With r2SCAN meta-GGA, we obtain for ScCo3C [Pm-3m] a density of 6.90 g/cm³, an energy above competing phases of 84 meV/atom, a cohesive energy of 5.34 eV/atom and a states at Fermi level of 0.45 per eV per atom.